Pd₆GeSi₂ (P6̄2m, hexagonal) was studied in SevenNet-0 (machine-learned potential) (remark: doubtful: it relaxed to a cell whose proportions differ from the given one's by over 8%), where its formation energy equals -0.62 eV/atom. Measurements on CuInTe2 (I-42d) find a formation enthalpy of -107.1 kJ/mol. Within PET-MAD-S 1.6 (machine-learned potential), copper indium telluride (CuInTe₂) (P3m1, trigonal) is found to have a formation energy of -0.32 eV/atom. Ca3Ga2O5Cl2 (I4/mmm) was studied in PBE+D3(BJ), where its formation energy equals -2.46 eV/atom. ZrSi₃C₄ (P3m1, trigonal) was studied in PET-MAD-S 1.6 (machine-learned potential), where its formation energy equals -0.19 eV/atom. Within MACE-MPA-0 (machine-learned potential), TiMoCu (F4̄3m, cubic) is found to have a formation energy of 0.95 eV/atom. Al₂NP (Ima2, orthorhombic) was studied in MACE-MPA-0 (machine-learned potential), where its formation energy equals -0.81 eV/atom. Within PBEsol, W₂TiRuO₈ (Cm, monoclinic) is found to have a formation energy of -2.01 eV/atom. Within PBE, antiperovskite MgCo₃C is found to have a formation energy of -0.10 eV/atom. TiWN (P31m, trigonal) was studied in r²SCAN (remark: doubtful: it includes the strain energy of another functional's geometry), where its formation energy equals -0.94 eV/atom. Within r²SCAN+D3(BJ), GaBiTe4 (P2/m) (remark: doubtful: it includes the strain energy of another functional's geometry) is found to have a formation energy of 0.00 eV/atom. Within PBEsol, CoCuAl₄ (P4/mmm, tetragonal) is found to have a formation energy of -0.23 eV/atom. Within LDA, Pb₅C₃Ge₂ (Imm2, orthorhombic) is found to have a formation energy of 1.04 eV/atom. Within PBEsol, KBiCrO₃ (Imm2, orthorhombic) is found to have a formation energy of -1.26 eV/atom. PtFeNi₂ (Pmmm, orthorhombic) was studied in revPBE (remark: not the ground state; doubtful: it includes the strain energy of another functional's geometry), where its formation energy equals -0.02 eV/atom. KAgTe (P4/nmm) was studied in SCAN (remark: doubtful: it includes the strain energy of another functional's geometry), where its formation energy equals -0.70 eV/atom. PtPdRu₂Si₄ (Pm, monoclinic) was studied in PBE, where its formation energy equals -0.65 eV/atom.